First-principles data

HfZrO4 in Pc, N on O's site next to Sc on Hf's site, polar orthorhombic phase, Hf and Zr in alternate (001) planes, charge +2, on the O site with 2 Hf at 2.04 to 2.13 Å and 1 Zr at 2.17 Å, atom: Sc with 6 O at 2.01 to 2.25 Å and 1 N at 2.09 Å, part of the defect
functional: DFT-r2SCAN
Sc Bader charge q (ground state): 2.02 e

one Sc atom on a free-standing pristine HfSe<sub>2</sub> monolayer with the octahedral 1T structure, relaxed adsorption geometry
functional: r²SCAN+rVV10
Bader partial charge of scandium: 1.57 e
minimum Sc–Se distance: 2.48 Å
minimum Sc–Hf distance: 3.48 Å

4H-SiC in P63mc, Sc on Si's site next to vanadium (V, which isn't a vacancy) on Si's site, 4H polytype, charge 0, on the Si site with 4 C at 1.88 to 1.89 Å and the Si site with 4 C at 1.89 to 1.90 Å, atom: Sc with 4 C at 2.10 to 2.15 Å, part of the defect
functional: DFT-r2SCAN
Sc Bader charge q (ground state): 1.71 e

ruthenium monosilicide in No. 221, Sc diffusion via vacancies, substitutional on the Si site, paired with V_Si
functional: DFT-r2SCAN
Bader atomic charge of scandium in the transition-state configuration: 1.45 e
magnetic moment of Sc at the transition state: 0 μB
relaxation volume at the saddle point: 5.1 Å3
shortest Sc–Ru separation in the transition-state geometry: 2.39 Å

gallium nitride, (B<sub>Ga</sub>–Sc<sub>Ga</sub>) defect complex, charge 0, atom: Sc with 4 N at 2.05 to 2.10 Å, part of the defect
functional: DFT-r2SCAN
Sc Bader charge q (ground state): 1.88 e

ditantalum nitride in No. 162, Sc diffusion via vacancies, substitutional on the Ta site, paired with V_Ta
functional: DFT-r2SCAN
Bader atomic charge of scandium in the transition-state configuration: 1.50 e
magnetic moment of Sc at the transition state: 0 μB
relaxation volume at the saddle point: 0.9 Å3
shortest Sc–N separation in the transition-state geometry: 2.19 Å

lone Sc atom on a substrate-free pristine GaSe single layer, relaxed adsorption geometry
functional: r²SCAN+rVV10
Bader partial charge of scandium: 1.55 e
Sc magnetic moment (Hirshfeld): 0.33 μB
total spin moment of the cell: 1 μB
minimum Sc–Se distance: 2.56 Å
minimum Sc–Ga distance: 2.60 Å

titanium silicon carbide in No. 194, Sc diffusion via vacancies, substitutional on the Si site, paired with V_Si
functional: DFT-r2SCAN
Q<sub>Bader</sub>(Sc), lowest-energy state: 0.88 e
magnetic moment of Sc in the lowest-energy state: 0.3 μB
relaxation volume in the lowest-energy state: 7.9 Å3
shortest Sc–Ti interatomic distance in the most stable configuration: 2.76 Å
shortest Sc–Si interatomic distance in the most stable configuration: 2.95 Å

rhodium in No. 225, (111) cleavage through a layer of substitutional Sc on Rh sites, 4.0 Sc atoms/nm² (1 per 4 primitive surface cells), charge-neutral supercell, cleaved between atomic layers 2.19 Å apart, Sc on the relaxed cleavage surface
functional: DFT-r2SCAN
remark: r2SCAN probably overstates the clean faces' magnetism
partial charge on scandium from Bader analysis: 1.57 e
minimum Sc-Rh distance: 2.701 Å
signed perpendicular distance Δz of Sc above the outermost atom of the host: 0.27 Å